With ωB97X-D3(BJ), we obtain for the gas-phase silylation ScCp2Cl + SiH4 → Sc(SiH3)Cp2 + HCl a length of the newly formed Sc–Si bond in the first product of 2.69 angstrom, a Sc-Si Mayer BO (bond formed, product 1) of 0.87, a first product's Hirshfeld charge on scandium of 0.39 e, a newly formed H–Cl bond distance in product 2 of 1.28 angstrom and a second-product Mayer bond order for the newly created H–Cl bond of 0.99.
With ωB97X-D3(BJ), we obtain for gaseous Sc(SiH3)Cl2 (name: dichloro(silyl)scandium) a distance between Sc and Si of 2.680 angstrom, a Sc–Cl distance (center to ligand) of 2.272 angstrom, a ∠Cl–Sc–Cl of 129 deg, a θ_min(Cl–Sc–Si) of 115 deg and a max. bond angle Cl-Sc-Si of 116 deg.